Simulation summary

HfSc<sub>5</sub>N<sub>4</sub>, thin film exposing the (100) face, about 13 Å thick (on the ordered crystal's own axes) by v2-sregTM => near-Fermi-level density of states (DOS, window half-width ≈ 0.2 eV) 0.459 states/eV per atom
Zn<sub>2</sub>AgBa(11-20) surface (R-3m), 9.0 Å film by DFT-r2SCAN => work function 2.84 eV
CoCuF6 (R-3), Rh substituting for Co, 1 in 4 by r2SCAN+rVV10 (remark: doubtful: the cells may differ in a second way, such as a distortion that only some of them made, so their differences needn't come from the stated change) => near-Fermi-level density of states (DOS, window half-width ≈ 0.4 eV) 0.242 states/eV per atom, spin polarization near the Fermi level -83.79 %
RhMoZrHf (P4mm), neutral Mo antisite on the Rh site, 32-atom cell by r2SCAN+SOC => near-Fermi-level density of states (DOS, window half-width ≈ 0.4 eV) 0.805 states/eV per atom
Au<sub>2</sub>MnMg (P4/mmm), Re substitutional on Mn, 1 in 8 by DFT-r2SCAN (remark: doubtful) => ΔE<sub>sub</sub> 3.12 eV
Sr<sub>3</sub>BaS<sub>4</sub>(110) surface (P4/mmm), 6.1 Å film by PBEsol+D3(BJ) (remark: doubtful: it includes the strain energy of another functional's geometry) => surface energy σ 0.66 J/m2
CdLiCsTe<sub>2</sub>(100) surface (I-4m2), 6.9 Å film by DFT-r2SCAN => calculated minimum direct band gap 1.643 eV
Ti<sub>5</sub>Se<sub>4</sub> (I4/m), Hf substitutional on Ti (7-fold site), 1 in 15 by WC => near-Fermi-level density of states (DOS, window half-width ≈ 0.4 eV) 0.775 states/eV per atom
Ni<sub>7</sub>Pd (P4/mmm), Cu substitutional on Ni (site 2 of 4), 7.14% Cu by DFT-PBEsol => lattice parameter a 2.523 Å, lattice parameter c 13.85 Å, average of the 12 shortest interatomic distances from the doping site 2.479 Å, per-atom volume change ΔV/V<sub>0</sub> 0.430 %
CsCl-type CoTi, Bi substitutional on Ti, 1 in 16 by PET-OMat-S (machine-learned potential) => ΔE<sub>sub</sub> 1.63 eV
Al<sub>2</sub>LuLaO<sub>6</sub> (P4/mmm) by DFT-PBEsol => conduction-band effective mass 0.49 mₑ
Co2AlSi (P4/mmm), (110) surface, 11.4 Å film by DFT-PBEsol => work function 4.96 eV